* monoclinic LuBrI2 (space group P21/m): rVV10 volume 36.3 Å³/atom
* Ta2Ru (space group I4/mmm): PET-MAD-S 1.6 (machine-learned potential) volume 16.5 Å³/atom
* Mg2Cd4TeSSe4 (space group C2/m), -0.75% biaxial strain in the (001) plane: DFT (PBEsol) volume 21.9 Å³/atom
* hexagonal MgPd2Zn3 (space group P6/mmm): HISS+SOC volume 16.3 Å³/atom